DFT results

Within LDA, MoV3O8 (space group C2/m) is found to have a density of states N(E) averaged over approximately EF ± 0.4 eV of 0.660 states/eV per atom and a largest local magnetic moment (spin contribution) of 0.004 μB.

Within LDA, Hf3ZrCN3 (space group R3m) (+1% uniaxial strain along [0001], other dimensions held) is found to have a density of states N(E) averaged over approximately EF ± 0.2 eV of 0.276 states/eV per atom, an elastic strain energy of 1.765 meV/atom and a σ (uniaxial, tension positive) of 4.780 GPa.

Al2NP (space group P3m1) was studied in r²SCAN+D3(BJ), where its density of states N(E) averaged over approximately EF ± 0.4 eV equals 0.119 states/eV per atom.

MnFePdNi (space group P4mm) was studied in SevenNet-0 (machine-learned potential), where its Voigt–Reuss–Hill shear modulus equals 47.84 GPa, its Young's modulus (Voigt–Reuss–Hill average) equals 122.3 GPa, its elastic stiffness coefficient c11 equals 169.9 GPa, its elastic stiffness coefficient c12 equals 38.68 GPa, its elastic stiffness coefficient c13 equals 74.55 GPa and its elastic stiffness coefficient c33 equals 115.6 GPa.